First-principles data

GFN1-xTB (tight binding) predicts that InGaAlP3 (space group Cm) (biaxially strained by +1.6% in the (100) plane, cell otherwise fixed) has an energy relative to the unstrained cell of 5.902 meV/atom and a mean in-plane stress, positive in tension of 2.485 GPa.
optB88-vdW predicts that TiNb3Al2C2 (space group P-3m1) has a computed band gap of 0.0 eV.
WC predicts that Li2CdZnP2 (space group R3m) (biaxially strained by +2% in the (0001) plane, cell otherwise fixed) has a computed band gap of 0.8 eV.
GGA-PBEsol predicts that TiNb2N3 (space group C2/m) (+1% (001) biaxial strain) has a volume of 10 Å³/atom.
GGA-PBE predicts that CdCoSeTe (space group Cm) has a net moment of 0.0 μB/atom.
r²SCAN predicts that In4Ga2NSb5 (space group P3m1) has a computed band gap of 0.0 eV.
GGA-PBEsol gives titanium nitride fluoride (space group F-43m) (in the ZrNF lattice) a mean distance to the nearest neighbour of 2.231 Å and a mean distance from the Ti site to its 8 nearest neighbours of 2.231 Å.
GLLB-SC predicts that SnSi2O6 (space group C2) has a mean electron mass of 0.63 m_e.
GGA-PBE predicts that In2Ga2Sb3P (space group R3m) (+4.5% uniaxial strain parallel to [11-20]) has a uniaxial stress, positive in tension of 2.328 GPa.
GGA-PBEsol gives GaInAsSb (space group C2/m) (under 6 GPa) a density of states within about 0.2 eV of the Fermi level of 0.359 states/eV per atom.
GGA-PBEsol gives GeSi3O8 (space group Cmmm) (biaxially strained by +1% in the (001) plane, cell otherwise fixed) a computed smallest direct gap of 3.629 eV.
GGA-PBEsol predicts that SrZrS2F2 (space group P4mm) (remark: doubtful: the gap is so narrow that the bands may be crossed or inverted) has a computed band gap of 0.0 eV.
GGA-PBEsol gives RbTi2CP (space group P4mm) (remark: without LO-TO splitting) a top optical phonon of 588 cm-1.
GGA-PBEsol gives Al3P2As (space group Imm2) (remark: doubtful) a mean electron mass of 0.31 m_e.
rSCAN predicts that Cu3NbTe2S2 (space group Cmm2) has a computed band gap of 1.2 eV.
GGA-PBE gives CoCdIn4 (space group I4/mcm) a largest spin moment on one atom of 0.000 μB.
r²SCAN predicts that pyrochlore indium digermanate (-0.5% (110) biaxial strain) has a density of 7.040 g/cm³, a mean distance to the nearest neighbour of 1.940 Å, a shortest distance from In to its first shell of neighbours of 2.102 Å, a longest distance from In to its first shell of neighbours of 2.107 Å and a strain normal to the (110) plane of 0.484 %.
r²SCAN gives a 2D sheet of GeBi2Se4 (remark: doubtful) an electron affinity of 5.7 eV.
SevenNet-l3i5 (machine-learned potential) gives trinickel tetrasulfide (space group Fd-3m) (-0.8% (001) biaxial strain) an energy relative to the unstrained cell of 0.946 meV/atom and a mean in-plane stress, positive in tension of -1.278 GPa.
PET-OMAD-S (machine-learned potential) gives MgAl (space group P4/mmm) a volume of 19 Å³/atom.
GFN1-xTB (tight binding) predicts that Ga5AlAs6 (space group R3) has a bulk modulus of 55 GPa.
SevenNet-l3i5 (machine-learned potential) predicts that TaVCo6 (space group P-6m2) has a volume of 11 Å³/atom.
r²SCAN gives BaSrHfTiO6 (space group Cm) (-1% uniaxial strain parallel to [001]) a mean electron mass of 0.70 m_e.
PBE+U gives K2VO3F (space group Pnma) an energy of formation of -2.6 eV/atom.